DFT results

Within PBEsol + Landauer transport, the asymmetric 54.0° grain boundary (-2 -11 8)/(-4 -1 2) (Σ63) in fcc Ir (remark: the same calculation in r2SCAN missed its lab check; a lower structure may exist) is found to have a Sharvin-corrected specific resistance of 0.613 fΩ m², a R̄ (incident from (-2 -11 8) grain) of 55.5 %, a R̄ (incident from (-4 -1 2) grain) of 55.7 % and a Landauer conductance per unit area of 0.9067 ×10¹⁵ S/m².

the metal-to-metal interface of bcc W(110) with an interfacial Si dose of 7 × 10¹⁴ at/cm² (sequence from the lowest layer up, close-packed atomic rows parallel to each other) was studied in PBEsol + SOC + Landauer transport (remark: the same calculation in r2SCAN missed its lab check on sharp joins of pure metals; an idealized interface; a lower structure may exist), where its Sharvin-corrected specific resistance equals 1.74 fΩ m², its mean electron reflectance equals 56.4 % and its Landauer conductance per unit area equals 0.3253 ×10¹⁵ S/m².

the bcc Ta(110) / CsCl-type NiAl(110) junction (listed from the bottom up, matched at 6:4 surface cells, each crystal's close-packed rows turned from the last one's by 16°) was studied in r2SCAN + Landauer transport (remark: this method missed its lab check on sharp joins of pure metals; an idealized interface), where its Sharvin-corrected specific resistance equals 1.10 fΩ m², its ⟨R⟩ for electrons impinging from the bottom Ta lead equals 68.8 %, its mean reflection probability, electrons incident from upper NiAl equals 48.2 % and its Landauer conductance per unit area equals 0.5326 ×10¹⁵ S/m².

Within PBEsol + Landauer transport, the bcc Mo(110) / 10.7 O atoms per nm² / bcc Mo(110) junction (listed from the bottom up, close-packed rows parallel) (remark: the same calculation in r2SCAN missed its lab check on sharp joins of pure metals; an idealized interface) is found to have a Sharvin-corrected specific resistance of 2.36 fΩ m², a mean electron reflectance of 73.8 % and a Landauer conductance per unit area of 0.3125 ×10¹⁵ S/m².

Within LAK + Landauer transport, the antiphase boundary on (0 0 1) with displacement vector 1/2[1 -1 0] in L12 Al3Lu (remark: the same calculation in r2SCAN missed its lab check on pure metals' clean boundaries) is found to have a Sharvin-corrected specific resistance of 1.83 fΩ m², a mean electron reflectance of 51.2 % and a Landauer conductance per unit area of 0.2796 ×10¹⁵ S/m².

the [1-210] symmetric tilt grain boundary with boundary plane (20-21) in hcp Os was studied in PBEsol + Landauer transport (remark: the same calculation in r2SCAN missed its lab check), where its Sharvin-corrected specific resistance equals 0.759 fΩ m², its mean electron reflectance equals 48.2 % and its Landauer conductance per unit area equals 0.6350 ×10¹⁵ S/m².

Within PBEsol + Landauer transport, the bcc Mo(110) / Y-terminated CrB-type YSi(010) junction (listed from the bottom up, matched at 14:6 surface cells, strained by up to 1.2%, each crystal's close-packed rows turned from the last one's by 6°) (remark: the same calculation in r2SCAN missed its lab check on sharp joins of pure metals; an idealized interface) is found to have a Sharvin-corrected specific resistance of 3.60 fΩ m², a ⟨R⟩ for electrons impinging from the bottom Mo lead of 85.4 %, a mean reflection probability, electrons incident from upper YSi of 40.1 % and a Landauer conductance per unit area of 0.1741 ×10¹⁵ S/m².

Within PBEsol + Landauer transport, the asymmetric 48.2° grain boundary (5 -7 1)/(-1 -1 1) (Σ15) in fcc Al (remark: the same calculation in r2SCAN missed its lab check) is found to have a Sharvin-corrected specific resistance of 0.313 fΩ m², a R̄ (incident from (5 -7 1) grain) of 31.2 %, a R̄ (incident from (-1 -1 1) grain) of 31.8 % and a Landauer conductance per unit area of 1.005 ×10¹⁵ S/m².

Within r2SCAN + Landauer transport, the C11b MoSi2(110) / 11.3 F atoms per nm² / C11b MoSi2(110) junction (listed from the bottom up, close-packed rows parallel) (remark: this method missed its lab check on sharp joins of pure metals; an idealized interface; sensitive to the cell, as the crystal has few channels) is found to have a Sharvin-corrected specific resistance of 645 fΩ m², a mean electron reflectance of 98.6 % and a Landauer conductance per unit area of 0.001530 ×10¹⁵ S/m².

Within PBEsol + Landauer transport, the Σ43 (335)[1-10] symmetric tilt grain boundary in fluorite CoSi2 (remark: the same calculation in r2SCAN missed its lab check on pure metals' clean boundaries) is found to have a Sharvin-corrected specific resistance of 2.89 fΩ m², a mean electron reflectance of 70.4 % and a Landauer conductance per unit area of 0.2433 ×10¹⁵ S/m².

the asymmetric 40.5° grain boundary (5 -14 3)/(-5 -13 6) (Σ23) in CsCl-type RuAl was studied in r2SCAN + Landauer transport (remark: this method missed its lab check on pure metals' clean boundaries; a form of nearly equal energy has another resistance), where its Sharvin-corrected specific resistance equals 1.39 fΩ m², its R̄ (incident from (5 -14 3) grain) equals 64.7 %, its R̄ (incident from (-5 -13 6) grain) equals 65.5 % and its Landauer conductance per unit area equals 0.4672 ×10¹⁵ S/m².

the Σ29 (730)[001] symmetric tilt grain boundary in fcc Rh was studied in r2SCAN + Landauer transport (remark: this method missed its lab check), where its Sharvin-corrected specific resistance equals 0.454 fΩ m², its mean electron reflectance equals 51.7 % and its Landauer conductance per unit area equals 1.139 ×10¹⁵ S/m².